## VNbO4 [Cmmm], +2% biaxial strain in the (010) plane
DFT-PBEsol results
density of states N(E) averaged over approximately E_F ± 0.2 eV: 0.596 states/eV per atom
spin polarization near the Fermi level: 84.99 %
maximum site-projected spin moment: 1.259 μ_B
energy relative to the unstrained structure: 14.09 meV per atom
average in-plane stress (σ_xx + σ_yy)/2 (tensile > 0): 10.16 GPa